Computed values

| Formula | Functional | Remark | Result |
|---|---|---|---|
| a-Sm0.7Mg0.3O1.35/GaN interface | r2SCAN with hybrid band edges | a learned potential made the glass; this method failed a lab check: barrier for electrons; 4f levels left out | electron barrier 1.079 eV |
| RuAl(110) on KCl(110) (rock salt structure) | r2SCAN+rVV10 | this method failed a lab check: a work of adhesion's change between two substrates | work of separation 0.49 J/m²; work of adhesion (at most twice the metal's surface energy) 0.49 J/m²; contact angle 145 degrees |
| Zr2Ni/AlGaAs2 (001) Schottky contact | r2SCAN with HSE06 band edges | this method failed its lab check | electron barrier 0.83 eV; hole barrier 0.91 eV |
| RhO2/diamond (110) Schottky contact | r²SCAN | - | interface energy 3.01 J/m² |